Computed values

a free-standing (-111) film of 6 cation layers cut from monoclinic (P21/c) HfO2, bare, doped with 1 Ti for Hf per 44 Å² cell, dopants in the outermost cation layer by r²SCAN+rVV10 (remark: not checked against measurements) → solution energy relative to rutile TiO2 and monoclinic HfO2 0.052 eV per Ti, doping-induced change in the vacuum level difference (dopant-side surface minus opposite surface) 0.15 eV